r²SCAN run on Au2 Ge1 Mn1 Se4 [I-42m, no. 121] finished: magnetic moment per atom = 0.62 μ_B/atom